Simulation summary

1. Ba2TiSnO6 (space group Fm-3m): r2SCAN meta-GGA ρ 6.65 g/cc, ΔE vs. competing phases -2 meV per atom, cohesive energy E_c 5.84 eV atom⁻¹